DFT results

formula & space group & system & method & remark & result \\
\hline
reaction Al(dmap)(CH3)* → Al(dmap)* + CH3* on Al-terminated Ni2Al3(10-11) & - & dmap: 1-dimethylamino-2-propoxide & harmonic transition-state theory on rev-vdW-DF2 & this method missed its lab check on barriers & log10 of the forward rate constant in s⁻¹ at 200 °C 4.9; log10 of the forward rate constant in s⁻¹ at 300 °C 6.2; log10 of the forward rate constant in s⁻¹ at 400 °C 7.1; log10(k_rev/s⁻¹) at 300 °C, per site at unit coverages 5.2 \\
a-In-Ga-O (cation ratio In:Ga = 3:1) & - & O atom (bonded to 4 In; 3.56 Å from the defect) at an O vacancy holding one H (charge +1; as H on metal; the missing O was bonded to 3 In and 1 Ga; nearest metals In at 2.0 Å, In at 2.4 Å, Ga at 2.5 Å, In at 2.6 Å and In at 2.8 Å) & r²SCAN & not checked against measurements; a learned potential made the glass; includes a lasting rearrangement of the glass; without the cell's charged background, about 0.2 eV higher per unit of positive charge; with the core hole its sign may differ & O 1s binding energy shift in the initial-state approximation, relative to the O mean in the pristine film 0.09 eV; initial-state contribution to the O 1s binding energy shift, referenced to the same atom with no defect present -0.03 eV \\
rhombohedral LaAlO3 & R-3c & N on O's site next to Si on Al's site, charge 0, atom: Al with 5 O at 1.91 to 1.94 Å and 1 N at 1.95 Å, 2.0 Å from the defect & r2SCAN ΔSCF & such values missed their lab check, which had only other elements & Al 2p XPS chemical shift relative to the defect-free host -0.23 eV; Al 2p BE shift due to initial-state effects, relative to the perfect lattice -0.15 eV; final-state contribution to the Al 2p core-level shift relative to the perfect crystal -0.08 eV \\
clean m-HfO2(-111) & - & F atom (bonded to Hf of the surface) of reacted CF2 (split into CF (on Hf and O) and F (on Hf)), adsorbate coverage of 0.76 per nm² & PBEsol ΔSCF on r2SCAN+rVV10 geometries & its lab check passed, but had no case like this; other products may be lower & F 1s BE (vs. E_vac of the adsorbate-free surface, one-point calibration to experiment) 688.99 eV \\
bare (10-10) face of AlN & - & C atom (bonded to O and Mo; C-O 1.21 Å, C-Mo 1.95 Å; one of 2 alike) of intact adsorbed Mo(CO)6, adsorbate coverage of 1.08 per nm² & r2SCAN on r2SCAN+rVV10 geometries & a bond of the surface opens & net Bader charge of the carbon atom in the ground state 0.66 e; final-state Bader charge of C, including the core-hole charge 0.08 e; number of electrons gained by the adsorbate on core-hole formation from Bader analysis, which overestimates the charge transfer 0.31; max–min spread in initial-state C 1s chemical shifts among like atoms 0.06 eV \\
V_N defect in the interface region of SiO2 on GaN(1-100) & - & 1.7 Å deep in GaN, measured from interface 1, 4-fold coordinated by Ga & TASK & one site in one model; one charge is only metastable; the defect moves or rebonds away from this site; the same calculation in HSE06 missed its lab check & trap energy E_T − E_V for the +1/0 transition, with respect to the GaN valence band 3.62 eV \\
C at the coincidence interface of Cu(111) with C-terminated 3C-SiC(-1-1-1) & - & one solute atom per 0.72 nm², matched at 13:9 surface cells, rotated by 13.9°, SiC strained by -1.4% and -1.4% & r²SCAN & not checked against measurements; an idealized interface, with no sites tried inside the SiC & min E_seg vs. interstitial solute in bulk Cu (E_seg < 0: segregation favored) -0.31 eV \\
reaction MoO2(acac)2* → MoO2(CH3C(O)CC(CH3)O)(acac)* + H* on Mo(110) precovered with 24.0 B per nm² & - & 1.75 nm² cell, acac: acetylacetonate & RPBE//rev-vdW-DF2 & the barrier may be too high, as the path starts above the reactants' lowest state; the search may have missed a lower arrangement of the layer; it binds differently on the clean surface & ΔΔE_TS (covered − clean, each vs. gas phase) 2.85 eV \\